Hf9Cd3CN2 [P-3m1]
functional: HSEsol
computed band gap: 0.0 eV

Al5 As1 Ga1 N5 [No. 1], +2.4% biaxial strain parallel to (001), zero out-of-plane strain
functional: r2SCAN+D3(BJ)-ATM
hole mass (harmonic mean over directions): 0.748 m_e
energy relative to the unstrained cell: 16.87 meV/atom
mean in-plane stress, positive in tension: 8.890 GPa

Re3Pt12Co [P4/mmm]
functional: PET-OMat-S (machine-learned potential)
remark: without LO-TO splitting
highest zone-center phonon frequency: 179 cm⁻¹

Ag1 Co6 Rh3 Ru4 [No. 6]
functional: GGA-PBEsol
volume: 13 Å³ per atom

Al2 Rh2 Y1 [No. 139]
functional: MACE-MPA-0 (machine-learned potential)
shear modulus (Hill average): 24.68 GPa
Young's modulus (Hill average): 68.99 GPa
elastic constant C11: 147.7 GPa
elastic constant C12: 81.78 GPa
elastic constant C13: 105.7 GPa
elastic constant C33: 133.5 GPa

Zn5MnPt6 [Immm]
functional: HSE
remark: not the ground state
formation energy: -0.7 eV per atom

Al2 Ge1 Mn1 [No. 63]
functional: PET-OMat-S (machine-learned potential)
volume: 15 Å³ per atom

Co2 O3 Sr1 [No. 65], applied [001]–[010] shear of +3.38%
functional: GGA-PBEsol
remark: doubtful
largest spin moment on one atom: 1.162 μB

C7 Ta4 Zr3 [No. 160]
functional: r²SCAN
lattice constant a: 3.225 Å
lattice constant c: 55.48 Å
density: 10.78 g/cm³
mean distance to the nearest neighbour: 2.265 Å
shortest distance from C to its first shell of neighbours: 2.238 Å
longest distance from C to its first shell of neighbours: 2.347 Å

Cu4 Sc1 Sn1 [No. 216]
functional: revTPSS
density of states within about 0.2 eV of the Fermi level: 0.671 states/eV per atom

Al1 In1 S2 Se1 [No. 36]
functional: MACE-MPA-0+D3(BJ) (machine-learned potential)
volume: 23 Å³ per atom

As1 Br1 Te1 [No. 11]
functional: r2SCAN+D3(BJ)
mean electron effective mass: 0.40 electron masses